Computed values

r2SCAN+rVV10//rev-vdW-DF2 predicts that the reaction Al(Me-amd)Cl* → Al(Me-amd)* + Cl* on Al-terminated RuAl(100) (Me-amd: N,N'-dimethylacetamidinate) (remark: this method puts whole depositions too far uphill) has a ΔE_rxn (species adsorbed separately) of 0.40 eV. ωB97M-V/C-PCM//B3LYP-D4 gives Si-N bond breaking by acid hydrolysis (H3O⁺, aqueous) in the Si(OH)3-NHCH3 cluster model of SiCN (extra explicit waters: 3, etchant: 1 M, mechanism: associative) (remark: this method missed its lab check; ωB97M-V's Si-N barriers are far below those from measured etch rates) a ΔG‡(25 °C, largest rise from reactants or any earlier minimum) of 41.2 kJ mol⁻¹ and a log10(k_Eyring/s⁻¹) per bond at 25 °C with 1 mol/L etchant of 5.6. HSE06 predicts that wurtzite AlN with 25% Mg and 12.5% V on the cation sublattice (stress-free, Al30Mg12V6N48 SQS supercell, one configuration) has a basal-plane static dielectric constant at fixed strain of 9.86 and a c-axis static dielectric constant, strain-clamped of 12.38. HSE06 ΔSCF predicts that an N atom (bonded to 3 Si at 1.73 to 1.76 Å; 3.7 Å from the defect's centre; 0.3 Å into the amorphous SiO2 from the interface) at a regular Si-Si bond with added 2 F (charge 0; 1.3 Å into the Si from the interface) in a stack of nitrided SiO2 layer on (001)-oriented Si (remark: atoms' shifts narrowly missed their lab check; one small model of the interface) has a N 1s core-level shift (CLS) referenced to the same atom in the defect-free cell of 0.16 eV. TASK on r2SCAN geometries predicts that β-Ga2O3:Mo (C2/m) with [Mo] = 1.6×10²¹ cm⁻³ (4.17% of the Ga sites) (ordered neutral dopants, site CN = 6 (O neighbors), undoped-host lattice (r2SCAN), w/o SOC) (remark: not checked against measurements) has a calculated mean energy of the second-lowest majority-spin impurity band in the gap (above the valence band edge) of 2.91 eV, a calculated bottom of the second-lowest majority-spin impurity band in the gap (above the valence band edge) of 2.86 eV, a calculated top of the second-lowest majority-spin impurity band in the gap (above the valence band edge) of 2.94 eV, a filling of the second-lowest majority-spin impurity band in the gap of 100 %, a share on Mo of the second-lowest majority-spin impurity band in the gap of 79 % and a fraction of the second-lowest majority-spin in-gap impurity band localized on the neighbors of Mo of 15 %. PBEsol predicts that adsorbed atomic S on the (111) surface of Pt (space group Fm-3m) (unreconstructed, with the A step (close-packed, with a square microfacet), on the vicinal (557) surface with terraces 13.6 Å wide, one S per 8.3 Å of step, with S at the step, bonded to 2 Pt of the step's edge) has a Δz above the unrelaxed step-edge atoms of 1.38 Å, an in-plane offset Δx from the unrelaxed step edge in the step-down direction of 0.56 Å and a minimum S-Pt distance of 2.19 Å. r²SCAN gives wurtzite AlN with 12.5% Li and 25% Hf on the cation sublattice (stress-free, Al30Hf12Li6N48 SQS supercell, one configuration, monodomain) (remark: the same calculation in r2SCAN+rVV10 missed its lab check) a piezoelectric modulus d33 of 41.3 pm/V, a piezoelectric modulus d31 of -14.1 pm/V, a piezoelectric modulus d15 of -1.7 pm/V and a film piezoelectric modulus d33,f under substrate clamping, along c of 20.34 pm/V. a mean-field microkinetic model on RPBE//rev-vdW-DF2 (worse than guessing on published processes) gives AB-type thermal ALD of MoSi2 on silicon-terminated hexagonal MoSi2(10-11) (A = MoO2Cl2, B = SiH4) (doses: 10 Pa for 2 s then 100 Pa for 10 s, with 5 s purges) (remark: this model missed its lab check; some by-products' volatility is assumed; saturation is unsure, as dense layers rebuild the surface; no growth of MoSi2, with solid SiO2 favoured; that may be false, as this functional puts deposition too far uphill) a net growth per cycle (GPC) of Mo at 100 °C of 0.00 atoms/nm² and a net growth per cycle (GPC) of Si at 100 °C of 0.00 atoms/nm². r²SCAN predicts that interstitial aluminum in orthorhombic HfZrO4 (space group No. 65) (remark: the spin is unsure; a lower state may be missing) has a number of unpaired electrons per defect of charge +3 of 0.0 and a number of unpaired electrons per defect of charge +2 of 1. HSE06 gives substitutional indium next to interstitial copper in diamond cubic Si (space group No. 227) (most stable configuration of each charge state) a relaxation volume of the defect with charge 0 of 17.3 Å^3, a lower bound over defect orientations of the formation energy change per unit tensile biaxial strain in the (001) plane, defect charge 0 of -137 meV/%, a max. slope of formation energy vs. (001) biaxial tensile strain across orientational variants of the defect, charge 0 of -126 meV/%, a lowest slope of formation energy vs. tensile strain among defect orientations, uniaxial stress along [110], charge 0 of -64 meV/% and a strain derivative of the defect formation energy for uniaxial stress along [110] (tensile strain positive), charge state 0, maximum over defect orientations of -55 meV/%. PBE0-D3(BJ)//ωB97X-D3(BJ) gives electron-impact ion-pair formation from gas-phase Rh(O)H giving RhO⁺ and H⁻ (remark: not checked against measurements) a 0 K thermochemical limit for the reaction of 10.60 eV. ωB97X-D3(BJ) predicts that gaseous GaOBr⁺ (doublet, cation of: bromooxogallium) has a Ga partial atomic charge (Hirshfeld) of 0.94 e, an O partial atomic charge (Hirshfeld) of -0.09 e, a Br partial atomic charge (Hirshfeld) of 0.16 e, a Hirshfeld spin on Ga of 0.05, a Hirshfeld spin on O of 0.95 and a Hirshfeld spin on Br of 0.00.